First-principles data

- InTe(311) surface (No. 225): r2SCAN+rVV10 vacuum work function 4.48 eV